At the DD-PBE0 on HSE06 geometries level, Sr on Hf's site next to Ta on Hf's site in monoclinic HfO2 (P21/c) (charge 0, spin 1/2, about C1 symmetry, nucleus: Hf with 7 O at 1.97 to 2.41 Å, 2.09 Å from the atom with the most spin) (remark: the isotropic part lacks core polarization) shows an isotropic component of the ¹⁷⁷Hf hyperfine tensor of -23.0 MHz and an axial part (A∥ − A_iso)/2 of the ¹⁷⁷Hf hyperfine tensor of -0.99 MHz.